amorphous SiO2 with 4.1 OH per nm², band of the O-H stretch of hydrogen-bonded OH bonded to Si (one mode per cell) at the reacting site after the step O-H* + O-MoCl4* → (O)2MoCl3* + HCl (earlier: MoCl5 binds at O-H and loses Cl as HCl), 1.5 nm² cell by GGA-PBEsol (remark: such values missed their lab check in r2SCAN+rVV10; one small patch, and a learned potential made the glass; the product may have lower forms) => ω_harm 3275 cm-1
O interstitial in amorphous InGaZnO4 (cooling rate 270 K/ps), at a site where it rests at charge 0 as a peroxide ion, with O bonded to Ga at 1.98 Å, Ga at 2.12 Å, and O bonded to In at 2.09 Å, In at 2.22 Å by HSE06 (relaxed in HSE06) (remark: a learned potential made the glass; not checked against measurements, and a related check on crystals missed; one site in one model; a lower form of another sort isn't counted) => (0/-) charge transition level below the CBM 0.77 eV, (-/2-) charge transition level below the CBM 1.80 eV, acceptor ionization energy (0/-) 1.63 eV, (-/2-) charge transition level above the VBM 0.60 eV